First-principles data

Crystal & Space group & System & Method & Remark & Result \\
\hline
ScRhAu₂(1 0 0) surface & I4̄m2 & 6.1 Å thin film & HSE06 & - & density of states N(E) averaged over approximately E_F ± 0.2 eV 0.370 states/eV per atom \\
CaLa2Ir & R-3m & (11-20) surface, 4.1 Å film & HSE12+SOC & - & density of states N(E) averaged over approximately E_F ± 0.2 eV 0.834 states/eV per atom \\
La₄Sn₂O(1 0 0) surface & I4/mmm & 7.2 Å thin film & HSE06 & - & density of states N(E) averaged over approximately E_F ± 0.2 eV 0.963 states/eV per atom \\
Ir₂CuO₆(1 0 0) surface & P4₂/mnm & 8.9 Å thin film & HSE06 & - & density of states N(E) averaged over approximately E_F ± 0.2 eV 0.329 states/eV per atom \\
MgCu5 & C2/m & - & HSEsol & - & density of states N(E) averaged over approximately E_F ± 0.2 eV 0.245 states/eV per atom \\
Ta₅Mn₄Fe(1 1 0) surface & P4/mmm & 8.6 Å thin film & PBEsol & - & density of states N(E) averaged over approximately E_F ± 0.2 eV 0.890 states/eV per atom; electron spin polarization in an energy window around E_F -16.84 %; largest atomic spin magnetic moment 1.057 Bohr magnetons \\
TiPdNiSn(1 1 0) surface & F4̄3m & 8.8 Å thin film & r2SCAN+rVV10 & - & density of states N(E) averaged over approximately E_F ± 0.2 eV 0.811 states/eV per atom \\
Mg3ZnGa4 & Immm & - & HSE06 & - & density of states N(E) averaged over approximately E_F ± 0.2 eV 0.302 states/eV per atom \\
ScFeSi(1 0 0) surface & I4/mmm & 9.6 Å thin film & PBEsol & - & density of states N(E) averaged over approximately E_F ± 0.2 eV 0.803 states/eV per atom; electron spin polarization in an energy window around E_F -38.89 %; largest atomic spin magnetic moment 1.561 Bohr magnetons \\
PdAuSnSb & P3m1 & - & LDA & - & density of states N(E) averaged over approximately E_F ± 0.2 eV 0.404 states/eV per atom; ⟨v_F⟩ 8.607 10⁵ m/s \\
RhCo & P-3m1 & (10-10) surface, 6.8 Å film & r2SCAN & doubtful: this method may have relaxed the cell to another structure than the given one & density of states N(E) averaged over approximately E_F ± 0.2 eV 1.215 states/eV per atom; electron spin polarization in an energy window around E_F -32.33 %; largest atomic spin magnetic moment 2.130 Bohr magnetons \\
BaPd₂SnSb(1 0 0) surface & P4/nmm & 9.3 Å thin film & PBEsol & - & density of states N(E) averaged over approximately E_F ± 0.2 eV 0.671 states/eV per atom \\
Sr₆Pt₂Pd(101̄1) surface & P3̄1m & 14.1 Å thin film & r2SCAN & - & density of states N(E) averaged over approximately E_F ± 0.2 eV 0.528 states/eV per atom \\
TiNiSi-type MnNiGe(0 1 0) surface & - & 7.3 Å thin film & PBEsol & doubtful & density of states N(E) averaged over approximately E_F ± 0.2 eV 0.707 states/eV per atom \\
Ca₃Pd₂Sn₃(0 1 0) surface & C2/m & 6.9 Å thin film & BEEF-vdW & - & density of states N(E) averaged over approximately E_F ± 0.2 eV 0.567 states/eV per atom \\
Hf₂NbC₃(101̄0) surface & P3̄m1 & 8.4 Å thin film & HSE06 & doubtful: the average over energy may be far from the value at the Fermi level itself, and can even change the other way & density of states N(E) averaged over approximately E_F ± 0.2 eV 0.199 states/eV per atom \\
MnIr₅(0 1 0) surface & Cmmm & 22.7 Å thin film & r2SCAN & - & density of states N(E) averaged over approximately E_F ± 0.2 eV 0.925 states/eV per atom; electron spin polarization in an energy window around E_F 26.13 %; largest atomic spin magnetic moment 3.223 Bohr magnetons \\
Sc2IrAl & P4/mmm & (110) surface, 9.3 Å film & PBEsol & - & density of states N(E) averaged over approximately E_F ± 0.2 eV 0.628 states/eV per atom \\
Hf₂RhZn(1 1 0) surface & P4/mmm & 4.6 Å thin film & r2SCAN+rVV10+SOC & doubtful & density of states N(E) averaged over approximately E_F ± 0.2 eV 1.188 states/eV per atom \\
Ti₅VIr₆(0 0 1) surface & Immm & 18.2 Å thin film & PBEsol & - & density of states N(E) averaged over approximately E_F ± 0.2 eV 0.885 states/eV per atom \\
HfAgZn & - & (100)-oriented film, slab thickness of about 8 Å, indexed in the ordered cell, Ag atoms nearest the surface replaced with Pd & vdW-DF & - & density of states N(E) averaged over approximately E_F ± 0.2 eV 0.731 states/eV per atom \\
MgLaAu₂Zn₂(112̄0) surface & P3̄m1 & 6.7 Å thin film & vdW-DF3-opt1 & - & density of states N(E) averaged over approximately E_F ± 0.2 eV 0.674 states/eV per atom \\
kotulskite (PdTe) & P63/mmc & - & SOGGA & - & density of states N(E) averaged over approximately E_F ± 0.2 eV 0.498 states/eV per atom; ⟨v_F⟩ 5.968 10⁵ m/s \\
Ru2Ni & Cmcm & (001) surface, 6.3 Å film & r2SCAN & - & density of states N(E) averaged over approximately E_F ± 0.2 eV 1.227 states/eV per atom \\